First-principles data

- Fe4Co2NiPd [Pmma]: PBEsol (remark: doubtful: the cell and its end members may not have kept one structure) energy of mixing from Fe2CoNi and Fe2CoPd in the Pmma structure 33.17 meV/atom
- Fe8Co4NiPd3 [Pmm2]: PET-OMat-S (machine-learned potential) (remark: doubtful: the cell and its end members may not have kept one structure) energy of mixing from Fe2CoNi and Fe2CoPd in the Pmma structure 40.90 meV/atom
- Fe8Co4Ni3Pd [Pmm2]: EAM (force field) (remark: doubtful: the cell and its end members may not have kept one structure) energy of mixing from Fe2CoNi and Fe2CoPd in the Pmma structure 10.96 meV/atom